Calculations on the third intermediate in the aqueous cleavage of the Si-O bond of SiF2-O in the ring SiF2O(SiH2O)3 (a cluster model of SiO2) by F⁻ (3 further explicit waters, etchant at 1 mol/L, associative path; at this point: adduct) with B3LYP-D4/C-PCM yield a Si–O distance to the leaving group of 1.992 angstrom. With ωB97M-V/SMD//B3LYP-D4, we obtain for B-O bond cleavage in B(OH)F-OSi(OH)₃ (a borosilicate glass cluster model) by F⁻ in aqueous solution (3 further explicit waters, etchant at 1 mol/L, associative path) (remark: this method missed its lab check) a Gibbs free energy of association of the separated reactants into the reactant complex at 25 °C of -5.9 kJ/mol, an activation free energy from the separated reactants to the first transition state (B–F bond formation) at 25 °C of 10.8 kJ/mol, a Gibbs free energy change for forming the intermediate adduct from the separated reactants at 25 °C of -34.7 kJ/mol and a Gibbs free energy of the product complex relative to the separated reactants at 25 °C of -24.8 kJ/mol. With LAK on r2SCAN geometries, we obtain for an O atom (neighbours Ga at 1.85 Å (which has 4 O), Ga at 1.87 Å (3 O), Zn at 1.99 Å (4 O); 2.69 Å from the defect) at an O vacancy (charge +1; the missing O was bonded to 1 In, 1 Ga and 2 Zn; nearest metals Ga at 1.8 Å, In at 2.1 Å, Zn at 2.3 Å, Zn at 2.5 Å and In at 3.6 Å) in amorphous InGaZnO₄ quenched at 270 K/ps (remark: a learned potential made the glass; this form is never the stable one in HSE06) an integrated s spin density within the atom's PAW sphere of 0.005 electrons and a p-electron spin moment of the atom within its PAW sphere of 0.043 electrons. With ωB97M-V//ωB97X-D3(BJ), we obtain for gaseous As(tBu)⁻ (anion of: (tert-butyl)arsenic) a lowest-energy spin multiplicity of 2. With r2SCAN with spin–orbit coupling, we obtain for ScIr3B in Pm-3m (r2SCAN structure) an average carrier speed at the Fermi level of 4.58 ×10⁵ m/s. With HSE06, we obtain for the point defect V_B in cubic boron nitride in F4̄3m (charge -1, spin 1, about Cs symmetry, nucleus: B with 4 N at 1.52 to 1.59 Å, 1.52 Å from the atom with the most spin, mean of 4 alike) (remark: in a test radical the isotropic part was over 25% off the all-electron value) an isotropic ¹¹B hyperfine coupling constant of -8.56 MHz and an axial part b of the boron-11 hyperfine tensor (where A∥ = a + 2b) of 1.48 MHz. Calculations on a C atom (bonded to 3 C and N; C-C 1.52 to 1.53 Å, C-N 1.55 Å) of intact adsorbed SiH2(NHtBu)2 on pristine CoSi₂(111) terminated by a complete Si–Co–Si triple layer (coverage 0.91 per nm²) with PBEsol ΔSCF on r2SCAN+rVV10 geometries (remark: not checked against measurements; at best metastable, as a reacted form is lower) yield a core-level C 1s binding-energy shift (relative to C bonded to N and 3 C in gaseous SiH2(NHtBu)2, after adding the adsorbate-free surface's work function) of 0.06 eV. With r2SCAN+rVV10, we obtain for the reaction Si-N + H2O → Si-OH + H-N of one molecule with one Si-N bond in amorphous silicon nitride with 20 at.% incorporated H (SiN:H, simulated as Si₄₄N₆₂H₂₆) (at one 1.74 Å bond picked for a low transition state, with the attacked Si bonded to 4 N, and the leaving N to 1 H and 2 Si at angles of 115° and 124° to the bond, in the product) (remark: the glass is a bond-switching model; the attacked bond doesn't fully break) an internuclear distance r between the attacked silicon and the leaving nitrogen of 1.99 angstrom, a Si(attacked)–O(molecule) distance of 1.69 angstrom, an O(molecule)–H(transferred) distance of 2.14 angstrom and a distance between the leaving N and the transferred H of 1.03 angstrom. Calculations on the gas-phase dissociative ionization e⁻ + Ir(O2CH)3 → Ir(O2CH)2 + O2CH⁺ (rearranged) + 2 e⁻ with B2GP-PLYP-D3(BJ)//ωB97X-D3(BJ) (remark: not checked against measurements) yield a thermochemical threshold at 0 K of 10.86 eV. With r2SCAN+rVV10, we obtain for the etch step (*Si)(*SiH)2SiH + H2O(g) + H2O(g) → (*Si)(*SiH)SiH(OH) + *SiH2 + H2O(g) (H2O breaking the Si-Si chain bond, with a second H2O as the proton's relay) on Si(110):H (1 H per top Si) (1.25 nm² cell) a dipole change Δμ per cell along the outward surface normal (TS minus starting surface) of 0.29 e Å and a Δμ⊥ per cell (outward positive, post-step minus pre-step surface, any gas product gone) of -0.09 e Å. Calculations on the reaction O-[C3H7Cl2Si]* + HfCp(NMe2)3 → O-Hf(C5H5)(NMe2)2* + [C3H7Cl2Si]NMe2* (HfCp(NMe2)3 = (cyclopentadienyl)tris(dimethylamido)hafnium) at a full inhibitor layer of trichloro(propyl)silane (bound by Si(nPr)Cl3 + H* → SiC3H7Cl2* + HCl; 2.5 per nm²), less one molecule per cell, on amorphous HfO2 with 6.7 OH per nm² (1.19 nm² cell, gas at 10 Pa) with transition-state theory on optB88-vdW//r2SCAN+rVV10 (remark: not checked against measurements; one patch of a glass that a learned potential made; other bonds change too; with estimated vibrations) yield a log10 of the net rate per site in s⁻¹ at 150 °C, ignoring competing reactions of -18.7, a log10 of the net rate per site in s⁻¹ at 250 °C, ignoring competing reactions of -16.0 and a log10 of the net rate per site in s⁻¹ at 350 °C, ignoring competing reactions of -14.5. With LAK on r2SCAN geometries, we obtain for an In atom (bonded to 5 O; to 4 O without the defect; 2.59 Å from the defect) at interstitial H (charge +1; as a hydroxyl; nearest metals In at 2.6 Å, Zn at 2.6 Å, In at 2.7 Å, In at 3.1 Å and In at 3.2 Å) in amorphous In-Zn oxide (In:Zn = 2:1) (remark: such values missed their lab check, which had only other elements; a learned potential made the glass; includes a lasting rearrangement of the glass) a C_Q(¹¹⁵In) of -116 MHz.